First-principles data

| crystal | space group | case | theory | result | experimental value |
|---|---|---|---|---|---|
| C5N4 | R3c | at 2 GPa | HSE06+D3 | theoretical direct gap Eg,dir 7.235 eV | - |
| C₁₄H₆Mn₂O₆ | #2 | 6 GPa | DD-r2SCANH | theoretical direct gap Eg,dir 5.185 eV | - |
| C₃H₃BrO₂ | #36 | - | vdW-DF-C09 | theoretical direct gap Eg,dir 2.999 eV | - |
| SnSeO | #144 | +1% (0001) biaxial strain | PBEsol | theoretical direct gap Eg,dir 1.214 eV | - |
| GeSb2Te4 | R3m | +1.2% uniaxial strain along [11-20] | LDA | theoretical direct gap Eg,dir 0.264 eV | - |
| Au2TiF6 | P-31m | - | LDA | theoretical direct gap Eg,dir 1.042 eV | - |
| MoWN₄ (molybdenum tungsten nitride) | #187 | +3% (11-20) biaxial strain | HSE06 | theoretical direct gap Eg,dir 1.454 eV; harmonic average of the effective mass of holes over crystal directions 0.379 m_0; energy difference ΔE with respect to the unstrained lattice 45.80 meV per atom; mean in-plane normal stress in the tension-positive convention 25.50 GPa | - |
| Hg₃Mg₅S₇Se | #156 | - | r2SCAN | theoretical direct gap Eg,dir 0.944 eV | - |
| CI2Se4 | Pna21 | - | DD-r2SCANH | theoretical direct gap Eg,dir 2.574 eV | - |
| chalcostibite copper antimony disulfide | - | - | r2SCANh | theoretical direct gap Eg,dir 1.613 eV | smallest direct gap = 1.6 eV (300 K, optical absorption) |
| silicon monotelluride (SiTe) | #5 | - | vdW-DF3-opt2 | theoretical direct gap Eg,dir 0.498 eV | - |
| SrZnGe2O6 | R-3 | - | DD-r2SCANH | theoretical direct gap Eg,dir 6.705 eV | - |